First-principles data

Crystal & Space group & Method & Enthalpy of formation [eV per atom] \\
\hline
BeGe$_2$S$_6$Sr & P1 & r2SCAN & -0.96 \\